Calculated properties

Compound	Space group	Theory	Result
tetragonal Ag₂GeHgTe₄	I4̄	MS1	volume 31.6 Å³ per atom
trigonal Ge₃Si₈Sn	P3m1	GFN1-xTB (tight binding)	bulk modulus 76 GPa
rhombohedral CuIO₂Sr₂	R3̄m	DD-PBE0	computed band gap 4.77 eV
cubic AlMgPtRh	F4̄3m	r2SCAN meta-GGA	energy of formation -0.97 eV per atom